Compound & Symmetry & Method & Formation energy from the elements [eV per atom] & lab value \\
\hline
A-type Y2O3 & P-3m1 & vdW-DF-cx & -3.91 & Y2O3 (Ia-3): formation enthalpy -1907 kJ/mol (298 K) \\